otherwise clean InSb(110) surface, reaction C2H5* → C2H5(g) (desorption of a radical) at a surface In atom, adjacent to a bare antimony site, in-plane cell area 1.80 nm²
functional: HSE06-D3(BJ)//r2SCAN+rVV10
remark: not checked against measurements
ΔE_des: 1.09 eV